First-principles data

InGaZnO₄ (amorphous, low density, 5.24 g/cm³), Ga atom (bonded to 5 O; 3.53 Å from the defect) at an O vacancy holding one H (charge -1; as H on metal; the missing O was bonded to 1 Ga and 2 Zn; nearest metals Zn at 1.3 Å, Zn at 1.6 Å, Ga at 1.7 Å, In at 3.1 Å and Zn at 3.5 Å) by DFT-r2SCAN (remark: not checked against measurements; a learned potential made the glass; metals trap two of the electrons, and in HSE06 such forms are almost never as stable as charge +1; without the cell's charged background, about 0.2 eV higher per unit of positive charge; with the core hole its sign may differ) → initial-state Ga 1s binding energy relative to the average for gallium in the defect-free film -0.12 eV, initial-state chemical shift of the Ga 1s XPS binding energy from the same atom's defect-free value -0.10 eV
amorphous In-Ga oxide (In:Ga = 3:1), Ga atom (bonded to 4 O; 2.40 Å from the defect) at an O vacancy (charge +2; the missing O was bonded to 2 In and 1 Ga; nearest metals In at 2.1 Å, Ga at 2.4 Å, In at 2.8 Å, In at 3.1 Å and In at 3.5 Å) by DFT-r2SCAN (remark: not checked against measurements; a learned potential made the glass; includes a lasting rearrangement of the glass; without the cell's charged background, about 0.2 eV higher per unit of positive charge; with the core hole its sign may differ) → initial-state Ga 1s binding energy relative to the average for gallium in the defect-free film 0.21 eV, initial-state chemical shift of the Ga 1s XPS binding energy from the same atom's defect-free value -0.06 eV